Formula; Space group; Case; Method; Remark; Result; observed
Sc2InAl2N5; C2/m; +2% biaxial strain in the (001) plane; r²SCAN+D3(BJ)-ATM; -; "mean electronic relative permittivity 7.124; long-wavelength refractive index (mean over directions) 2.669"; -
trigonal NbP2Sb2Ti3; P3m1; -; r2SCAN; without LO-TO splitting; top optical phonon 413 cm⁻¹; -
tetragonal HfSi2Ta2Zr; I4mm; -; vdW-DF-cx; doubtful: it includes the strain energy of another functional's geometry; energy of formation -0.7 eV per atom; -
Cs2NaZnF6; Fm-3m; -; SevenNet-0 (machine-learned potential); without LO-TO splitting; top optical phonon 349 cm⁻¹; -
orthorhombic AlGa2Mn6V3; Immm; -; LDA; doubtful: it includes the strain energy of another functional's geometry; energy of mixing from VMn2Ga and VMn2Al in the Fm-3m structure 0.396 meV/atom; -
hexagonal Al3Co2Nb3; P-62m; -; PET-OMat-S (machine-learned potential); -; energy of formation -0.3 eV per atom; -
hexagonal Al3Zn; P-6m2; -; SCAN; -; volume 16 Å³ per atom; -
Ni4GaAlSn2; Pmmm; -; HSE06; -; volume 14 Å³ per atom; -
In5PAs2Sb2; Imm2; +3.6% shear strain between [100] and [001]; SCAN0; doubtful: the step to a band edge, which was taken from another method's bands, may not hold here; computed smallest direct gap 0.786 eV; -
NbCuZn; Cmcm; -; r2SCAN; without LO-TO splitting; top optical phonon 270 cm⁻¹; -
Mo5WPt2; C2/m; -; r2SCAN; -; "density 14.04 g/cm³; mean distance to the nearest neighbour 2.670 Å; lattice constant a 5.369 Å; lattice constant b 8.387 Å; lattice constant c 5.587 Å; β of the conventional cell 97.90 °"; -
V3S2Se3Te; Cm; -; r²SCAN+D3(BJ); -; energy of formation -0.8 eV per atom; -
Zr2ZnN; Cmcm; -; HSE06; -; density of states within about 0.2 eV of the Fermi level 0.359 states/eV per atom; -
cubic AgHfInPd; F-43m; -; vdW-DF-cx; -; volume 18 Å³ per atom; -
tetragonal Mn4Pd3Pt; I4/mmm; [100] axis strained uniaxially by -2.4%; PBEsol; -; "density of states within about 0.4 eV of the Fermi level 0.587 states/eV per atom; highest zone-centre vibration of the computed cell 249.9 cm⁻¹; largest spin moment on one atom 3.617 μB; energy relative to the unstrained cell 3.840 meV/atom; uniaxial stress, positive in tension -3.567 GPa"; -
cubic Ga3Ge4Pt4Ti; P-43m; -; MACE-MPA-0 (machine-learned potential); -; volume 18 Å³ per atom; -
monoclinic Cd2Hg3STe4; Cm; uniaxial ε_[010] = -2.4%, ε_⊥ = 0; N12; without LO-TO splitting; top optical phonon 256 cm⁻¹; -
monoclinic Al3InP2Sb2; C2; -; HSE06; -; "computed smallest direct gap 1.885 eV; hole mass (harmonic mean over directions) 0.262 m_e"; -
monoclinic BrHSTl2; P21/m; [100] axis strained uniaxially by -2%; PBEsol; -; "lowest optical phonon at the zone centre (negative if imaginary) 25.14 cm⁻¹; mean electronic relative permittivity 7.226; long-wavelength refractive index (mean over directions) 2.688"; -
tetragonal S3SeZn4; I4/mmm; -; mBEEF; -; volume 17 Å³ per atom; -
cubic InMgPdRu; F-43m; biaxially strained by -1.6% in the (111) plane; PBEsol; without LO-TO splitting; top optical phonon 298 cm⁻¹; -
tetragonal Co2MnSn; P4/mmm; -; PBEsol; -; net moment 1.3 μB per atom; Co2MnSn (Fm-3m): saturation moment per atom 1.27 μB
trigonal Al3Au2; P-3m1; -; HSE06; -; lowest optical phonon at the zone centre (negative if imaginary) 32.99 cm⁻¹; -
Pd5Sn; C2; on the lattice of Ag5Sn; r2SCAN; without LO-TO splitting; top optical phonon 127 cm⁻¹; -
monoclinic Ge3MoSiTi; C2; -; PBEsol; -; "lowest optical phonon at the zone centre (negative if imaginary) 115.4 cm⁻¹; electron-phonon coupling constant λ 0.532; electrons' mean free path at 300 K 4.249 nm"; -
orthorhombic Ag2GeS2Te; Cmc21; -; HSE06; -; volume 26 Å³ per atom; -
Sn3C; R-3m; -; BEEF-vdW; -; volume 25 Å³ per atom; -
trigonal Al2CaGe2O8; P-3; -; HSE06; -; computed band gap 5.7 eV; -
hexagonal Ag2Al3Sr; P6/mmm; -; HISS; -; volume 20 Å³ per atom; -
rhombohedral Cs3F3O3Te; R3; -; PBEsol; -; "elastic constant C33 34.71 GPa; elastic constant C44 16.78 GPa; Poisson's ratio (Hill average) 0.347; longitudinal speed of sound in a polycrystal 3.019 km/s; transverse speed of sound in a polycrystal 1.461 km/s; elastic Debye temperature 176.4 K"; -
monoclinic AlIn3NPSb2; Pm; -; r²SCAN+SOC; -; density of states within about 0.4 eV of the Fermi level 0.108 states/eV per atom; -
CdI2-type VI2; P-3m1; +3% uniaxial strain along [1-100]; DD-RSH-CAM; -; largest spin moment on one atom 2.857 μB; -